Calculated properties

* HfO<sub>2</sub>/GaN(0001), Ga atom (bonded to 3 N at 1.87 to 1.88 Å; 0.0 Å from the defect's centre; 1.2 Å into the GaN from the interface at the Ga face (0001) of GaN) at a Ga dangling bond (backed by three N) (charge +1; 1.2 Å into the GaN from the interface at the Ga face (0001) of GaN) in a stack: HSE06 ΔSCF (remark: atoms' shifts narrowly missed their lab check; one small model of the interface) XPS binding-energy shift of Ga 2p from the same atom's defect-free value 1.59 eV